Formula & System & Functional & Remark & Result \\
\hline
amorphous SiO2 & one H2O molecule, at one cell's lowest site, centred 2.94 Å from the nearest atom of the undisturbed glass, closest contact H to O 2.23 Å, at rest & r2SCAN+rVV10 & a learned potential made the glass & largest harmonic wavenumber of the guest species with the host immobilized 3830 1/cm; 2nd highest harmonic eigenfrequency of the guest with the glass immobilised 3720 1/cm; ω_harm of the guest (3rd highest mode, fixed host) 1610 1/cm; harmonic vibrational frequency of the guest's 4th highest mode with the glass atoms frozen 380 1/cm; harmonic vibrational frequency of the guest's 5th highest mode with the glass atoms frozen 320 1/cm; harmonic vibrational frequency of the guest's 6th highest mode with the glass atoms frozen 270 1/cm \\
reduced-density amorphous InGaZnO4 (ρ = 5.53 g cm⁻³) & Ga atom (neighbours O at 1.76, 1.82 and 1.94 Å; H at 1.72 Å; nearest metal Zn at 3.03 Å; 1.72 Å from the defect) at an O vacancy holding one H (charge +1; as H on metal; the missing O was bonded to 1 In and 2 Ga; nearest metals Ga at 1.8 Å, Ga at 1.8 Å, In at 2.2 Å, Zn at 3.4 Å and In at 3.4 Å) & LAK ΔSCF on r2SCAN geometries & not checked against measurements; a learned potential made the glass; without the cell's charged background, about 0.2 eV higher per unit of positive charge & Ga 2p core-level binding energy shift relative to the Ga average in the defect-free film 0.72 eV \\
dissociation of adsorbed Hacac into adsorbed acac and H on Ru(10-15) & Hacac: acetylacetone (enol), acac: acetylacetonate & harmonic transition-state theory on rev-vdW-DF2 & this method missed its lab check on barriers & log₁₀ of the forward rate constant kf (s⁻¹) at 200 °C 8.3; log₁₀ of the forward rate constant kf (s⁻¹) at 300 °C 9.1; log₁₀ of the forward rate constant kf (s⁻¹) at 400 °C 9.7; log10 kb (s⁻¹ per site, unit coverages) at 300 °C 2.4; log10 of the reactive sticking probability at 300 °C 0.0 \\
diamond cubic elemental silicon & Mn_Si, charge -1, spin 2, about Cs symmetry, nucleus: Si with 4 Si at 2.32 to 2.36 Å, 3.92 Å from the atom with the most spin, mean of 2 alike & r2SCAN on HSE06 geometries & may be spin-contaminated & spin-up minus spin-down electron count in the atom's Voronoi cell 0.019 electrons \\